CaMgGa (P-62m)
functional: DFT-r2SCAN
density: 3.06 g cm⁻³

CaGaSbO5 (C2/c)
functional: DFT-r2SCAN
remark: elastically unstable
density: 5.07 g cm⁻³

GaSi2Te6 (C2/c)
functional: r2SCAN+rVV10
density: 5.06 g cm⁻³

Cu2Se3 (Fdd2)
functional: DFT-r2SCAN
density: 5.71 g cm⁻³

Al2Si2O5(OH)4 (Cc)
functional: r2SCAN+rVV10
density: 2.64 g cm⁻³
experimental value: density = 2.59 g/cm³ (dickite)

tetragonal YOF
functional: DFT-r2SCAN
remark: elastically unstable
density: 5.01 g cm⁻³
experimental value: YOF (phase not stated): density = 5.18 g/cm³

Sr2Ni4ZnSb3 (P-4m2)
functional: DFT-r2SCAN
density: 7.09 g cm⁻³

SbOF (Pnma)
functional: r2SCAN+rVV10
density: 6.03 g cm⁻³

Sr3Pt4Sb4 (Immm)
functional: r2SCAN+rVV10
density: 9.21 g cm⁻³

Mo3Te2Se4 (P-6m2)
functional: r2SCAN+rVV10
density: 6.93 g cm⁻³

RbKCO3 (C2/c)
functional: DFT-r2SCAN
remark: elastically unstable
density: 3.12 g cm⁻³

BaSrCa (P3m1)
functional: DFT-r2SCAN
density: 2.71 g cm⁻³

V4W3Al (Pmmm)
functional: DFT-r2SCAN
density: 11.3 g cm⁻³

GaCrTaO6 (P4_2nm)
functional: r2SCAN+U
density: 7.09 g cm⁻³

Ag2(NO3)Br (Pnma)
functional: DFT-r2SCAN
density: 5.34 g cm⁻³
experimental value: density = 5.2 g/cm³ (single crystal)

YZnGa3 (I4mm)
functional: DFT-r2SCAN
density: 6.54 g cm⁻³

ordered In0.75Al0.25Te (Pmn2_1)
functional: r2SCAN+rVV10
density: 5.60 g cm⁻³

CuPtSe4 (C2/m)
functional: r2SCAN+rVV10
density: 8.24 g cm⁻³

YAgAs2 (P4/nmm)
functional: DFT-r2SCAN
density: 7.02 g cm⁻³

Nb3O7F (Cmmm)
functional: DFT-r2SCAN
density: 5.12 g cm⁻³
experimental value: density = 4.37 g/cm³ (orthorhombic, calculated from X-ray cell)

BaGa(PO4)2 (C2/m)
functional: DFT-r2SCAN
density: 4.08 g cm⁻³

CsH5P2O6 (C2/c)
functional: DFT-r2SCAN
density: 2.62 g cm⁻³

GaMo4Te4Se4 (F-43m)
functional: DFT-r2SCAN
density: 6.86 g cm⁻³

ordered TiIrGa0.5Al0.5 (P-6m2)
functional: DFT-r2SCAN
density: 10.8 g cm⁻³